Calculated properties

r2SCAN+rVV10 gives H2 adsorbed on TiN(111), with a full layer of O in the places of the next N, and H on one O in three, carrying the product of O-H* + Mo(MeCp)(CO)2(NO) → O-Mo(CO)2(NO)* + MeCpH (0.93 nm² surface unit cell) an adsorption-induced change in cell dipole moment, positive with the positive end outward of 0.02 e Å, a Δφ on adsorption of -0.03 eV, a ΔE_ZPE of adsorption of 0.06 eV and a ΔS_ads (harmonic, 250 °C, 1 bar) of -75 J/(mol K).
r2SCAN+rVV10 predicts that tricarbonyl(trimethylenemethane)ruthenium adsorbed on Mo(110) with a (2×1) array of threefold-coordinated O adatoms at a coverage of 0.5 ML (1.12 nm² surface unit cell) (remark: a lower, reacted state exists) has an adsorption-induced change in cell dipole moment, positive with the positive end outward of 0.30 e Å, a Δφ on adsorption of -0.50 eV, a ΔE_ZPE of adsorption of -0.03 eV and a ΔS_ads (harmonic, 250 °C, 1 bar) of -211 J/(mol K).
r2SCAN+rVV10 predicts that bis(cyclopentadienyl)ruthenium adsorbed on a-Si₃N₄ with 4.3 F/nm² and 4.3 NH/nm² (1.16 nm² surface unit cell) (remark: one patch of a glass that a learned potential made; the slab has a lower form) has an adsorption-induced change in cell dipole moment, positive with the positive end outward of 0.15 e Å, a ΔE_ZPE of adsorption of 0.03 eV and a ΔS_ads (harmonic, 250 °C, 1 bar) of -162 J/(mol K).
r2SCAN+rVV10 gives tricarbonyl(1,3-cyclohexadiene)ruthenium adsorbed on disordered RuO₂ on Ru(0001) with an OH density of 3.8 nm⁻² (ruthenium native-oxide model) (1.57 nm² surface unit cell) (remark: a lower, reacted state exists; one patch of a glass that a learned potential made) an adsorption-induced change in cell dipole moment, positive with the positive end outward of -0.13 e Å, a Δφ on adsorption of 0.15 eV, a ΔE_ZPE of adsorption of 0.01 eV and a ΔS_ads (harmonic, 250 °C, 1 bar) of -190 J/(mol K).
r2SCAN+rVV10 gives H2O adsorbed on a full inhibitor layer of ethanol (bound by EtOH + OH* → C2H5O* + H2O; 3.4 per nm²) on amorphous WO₃ with 4.1 OH/nm² (model of the native oxide on W) (1.46 nm² surface unit cell) (remark: one patch of a glass that a learned potential made) an adsorption-induced change in cell dipole moment, positive with the positive end outward of -0.02 e Å, a ΔE_ZPE of adsorption of 0.12 eV and a ΔS_ads (harmonic, 250 °C, 1 bar) of -152 J/(mol K).
r2SCAN+rVV10 predicts that RuO4 adsorbed on W(110) with a (2×1) array of threefold-coordinated O adatoms at a coverage of 0.5 ML (1.13 nm² surface unit cell) (remark: a bond of the adsorbed molecule is much longer than in the gas; includes a rearrangement of the surface) has an adsorption-induced change in cell dipole moment, positive with the positive end outward of -0.15 e Å, a Δφ on adsorption of 0.21 eV, a ΔE_ZPE of adsorption of 0.00 eV and a ΔS_ads (harmonic, 250 °C, 1 bar) of -181 J/(mol K).
r2SCAN+rVV10 predicts that (benzene)(1,3-cyclohexadiene)ruthenium adsorbed on bare C54-TiSi2(001) (1.57 nm² cell) (remark: the adsorbed molecule has a nearly broken bond; the slab has a lower form) has an adsorption-induced change in cell dipole moment, positive with the positive end outward of 0.12 e Å, a Δφ on adsorption of -0.17 eV, a ΔE_ZPE of adsorption of -0.05 eV and a ΔS_ads (harmonic, 250 °C, 1 bar) of -213 J/(mol K).
r2SCAN+rVV10 predicts that H2 adsorbed on hydroxylated monoclinic ZrO2(-111), with 4.5 bridging OH per nm², carrying the product of O-H* + Ru(cymene)(chd) → O-Ru(cymene)(chd·H)* (1.33 nm² surface unit cell) has an adsorption-induced change in cell dipole moment, positive with the positive end outward of 0.02 e Å, a ΔE_ZPE of adsorption of 0.10 eV and a ΔS_ads (harmonic, 250 °C, 1 bar) of -99 J/(mol K).